Within PBEsol on HSE06 geometries, S on N's site next to Ti on Al's site in wurtzite AlN in P63mc (charge +1, spin 1/2, about Cs symmetry, nucleus: Ti with 4 N at 1.91 to 2.38 Å and 1 S at 2.36 Å, part of the defect and with the most spin) (remark: transition-metal guests' couplings missed their lab check; the orbital term is left out, and may be large) is found to have a ⁴⁷Ti anisotropic hyperfine coupling b (A∥ = a + 2b) of 12.3 MHz.
Within DD-PBE0 on HSE06 geometries, a magnesium monovacancy adjacent to a titanium dopant on a magnesium site (V_Mg–Ti_Mg) in rock-salt magnesium oxide (charge -2, spin 1, about C2v symmetry, nucleus: Ti with 6 O at 2.09 to 2.21 Å, part of the defect and with the most spin) (remark: transition-metal guests' couplings missed their lab check; the orbital term is left out, and may be large) is found to have a ⁴⁷Ti anisotropic hyperfine coupling b (A∥ = a + 2b) of -7.71 MHz.
A titanium dopant on a zirconium site adjacent to a silicon dopant on a zirconium site (Ti_Zr–Si_Zr) in monoclinic zirconia in P2₁/c, #14 (charge -1, spin 1/2, about C1 symmetry, nucleus: Ti with 7 O at 2.01 to 2.37 Å and 1 Si at 2.84 Å, part of the defect and with the most spin) was studied in PBEsol on HSE06 geometries (remark: transition-metal guests' couplings missed their lab check; the orbital term is left out, and may be large), where its ⁴⁷Ti anisotropic hyperfine coupling b (A∥ = a + 2b) equals 13.6 MHz.
Within HSE, a rhenium dopant on a titanium site (Re_Ti) in rutile titanium dioxide (charge 0, spin 3/2, about D2h symmetry, nucleus: Ti with 6 O at 1.93 to 1.99 Å, 3.58 Å from the atom with the most spin, mean of 4 alike) (remark: hardly checked against measurements for such a metal; the orbital term is left out, and may be large) is found to have a ⁴⁷Ti anisotropic hyperfine coupling b (A∥ = a + 2b) of -0.21 MHz.